Simulation summary

* orthorhombic NbOsAs (Pnma, no. 62): PBE theoretical density 12.57 g cm⁻³, signed distance to the hull of all other phases (positive above) 231 meV atom⁻¹, cohesive energy of the solid 6.35 eV/atom, DOS at EF 0.38 per eV per atom
* monoclinic Sr2CuRuO6 (Cm, no. 8): r²SCAN theoretical density 6.08 g cm⁻³, signed distance to the hull of all other phases (positive above) 31 meV atom⁻¹, cohesive energy of the solid 4.98 eV/atom
* cubic LuOF (F-43m, no. 216): r2SCAN+rVV10 theoretical density 9.55 g cm⁻³, signed distance to the hull of all other phases (positive above) 61 meV atom⁻¹, cohesive energy of the solid 6.91 eV/atom
* Li5AuO4 (Fddd): r²SCAN theoretical density 4.85 g cm⁻³, signed distance to the hull of all other phases (positive above) -17 meV atom⁻¹, cohesive energy of the solid 3.93 eV/atom
* tetragonal NpRh2Sb2 (I4/mmm, no. 139): PBE theoretical density 10.72 g cm⁻³, signed distance to the hull of all other phases (positive above) 137 meV atom⁻¹, cohesive energy of the solid 4.71 eV/atom, DOS at EF 1.56 per eV per atom
* tetragonal KCaMn2O5 (P4/mmm, no. 123): r²SCAN theoretical density 4.20 g cm⁻³, cohesive energy of the solid 4.92 eV/atom
* Mn2CuBi2 (P-6m2): r²SCAN theoretical density 9.20 g cm⁻³, cohesive energy of the solid 2.84 eV/atom, DOS at EF 0.44 per eV per atom
* AuUTe (P4/nmm): PBE theoretical density 11.88 g cm⁻³, signed distance to the hull of all other phases (positive above) 94 meV atom⁻¹, cohesive energy of the solid 4.31 eV/atom, DOS at EF 2.16 per eV per atom